Computed values

## clean Ge(100)-p(2×2) with buckled dimers, C atom (in C6H18HfN3; bonded to 3 H and N; C-N 1.45 Å; one of 2 alike) of the adsorbed product of the step Hf(NMe2)3* → Hf(NMe2)2* + NMe2* (earlier: Hf(NMe2)4 dissociates at its bond to NMe2), adsorbate coverage of 0.78 per nm²
r2SCAN on r2SCAN+rVV10 geometries results
remark: the product may have lower forms
Bader charge on C in the ground state: 0.36 e
Bader charge on core-ionised C, counting the hole's positive charge: -0.79 e
change in adsorbate Bader electron population from the ground state to the core-hole state (overestimates electron transfer): 0.26
spread of the C 1s initial-state shifts across like atoms (highest minus lowest): 0.23 eV

## silicon at the coincidence-lattice interface between Cu(111) and the Al-terminated (0001) face of wurtzite-structure AlN, 1 solute per 0.72 nm², 13:9 surface unit cell match, twist angle 13.9°, AlN strain -2.2% and -2.2%
DFT (PBEsol) results
remark: the same calculation in r2SCAN missed its lab check; an idealized interface, with no sites tried inside the AlN; the conductor would break within itself first
change in Griffith work of interfacial separation per solute atom (Rice-Wang, negative if embrittling), solute on the copper fracture surface: -0.18 eV

## hexagonal La2O3 (space group P-3m1), Fe on La's site, net spin 5 μB at charge +4 and 4 μB at charge +3
HISS results
remark: the same atoms are lower as another defect; may be a broken-symmetry spin state
offset ΔQ of the potential energy curve minima for charge states +4 and +3: 3.05 amu^½ Å
maximum atomic displacement between charge states +4 and +3: 0.38 Å

## a free-standing (001) film of 6 cation layers cut from polar orthorhombic (Pca21) Hf0.5Zr0.5O2, polar axis c, Hf and Zr in alternate planes, 1×2 cell, with 2 × (OH⁻ added on the positive face and H⁺ added on the negative face), doped with 2 Lu for Hf and 1 O vacancy per 53 Å² cell, dopants in the middle layers
r2SCAN+rVV10 results
remark: not checked against measurements
average bond-vector distortion on doping, cation layer 1 counted from the P⁺ face: 0.03 Å
average bond-vector distortion on doping, cation layer 2 counted from the P⁺ face: 0.04 Å
average bond-vector distortion on doping, cation layer 3 counted from the P⁺ face: 0.17 Å
average bond-vector distortion on doping, cation layer 4 counted from the P⁺ face: 0.31 Å
average bond-vector distortion on doping, cation layer 5 counted from the P⁺ face: 0.49 Å
average bond-vector distortion on doping, cation layer 6 counted from the P⁺ face: 0.48 Å

## Ni5Al3 (space group Cmmm), interstitial O next to a vacancy of Ni, vacancy on the 2a Ni site, with the a axis shorter than b
LAK + defect scattering theory results
remark: not checked against measurements
orientationally averaged specific residual resistivity (dilute limit): 35.1 μΩ cm per at.%

## m-zirconia, W$_\text{Zr}$ center, charge +1, spin 1/2, about C1 symmetry, nucleus: Zr with 7 O at 2.04 to 2.27 Å, 3.33 Å from the atom with the most spin
PBEsol on HSE06 geometries results
remark: hardly checked against measurements for such a metal; the isotropic part lacks core polarization
⁹¹Zr dipolar hyperfine term T (A∥ = a$_{iso}$ + 2T): -0.63 MHz

## HCl-covered rutile GeO$_{2}$(110) (5.6 HCl/nm², initially bare), 1.07 nm² surface cell
r2SCAN+rVV10 results
remark: sensitive to the slab's thickness
valence band edge of the top half of the slab, referenced to the vacuum level: -7.03 eV
lowest unoccupied state in the upper half of the slab, referenced to the vacuum level: -5.20 eV

## clean (110) surface of tungsten, band of the symmetric W-O stretch of O bonded to Mo and two W (mixed with the Mo-O stretch of O bonded to Mo and two W; one mode per cell) at the reacting site before the step MoO2Cl* → MoO2* + Cl* (earlier: MoO2Cl2 dissociates at its bond to Cl), cell area 1.1 nm²
DFT (PBEsol) results
remark: other bonds also changed, which the equation doesn't show
average length of the stretching bonds: 2.068 Å